Simulation summary

With PBEsol ΔSCF on r²SCAN+rVV10 geometries, we obtain for a C atom (in C9H17HfN2O3; bonded to H and 2 C; C-C 1.34 to 1.48 Å) of the adsorbed product of the step O-Hf(C5H5)(NMe2)2* + O3 → O-Hf(NMe2)2(C5H5O3)* (earlier: HfCp(NMe2)3 binds at O-H and loses NMe2 as HNMe2) on (101) surface of α-cristobalite SiO$_2$ with a single-silanol density of 4.9 nm⁻² (coverage 0.61 × 10¹⁴ cm⁻²) (remark: not checked against measurements; the product may have lower forms) a C 1s ΔBE relative to C bound to H, 2 C and Hf in gaseous CpHf[N(CH3)2]3 of 0.10 eV.